Computed values

Task: estimate the PBEsol result for In2Al2P3As [R3m].
Answer: calculated band gap 0.8 eV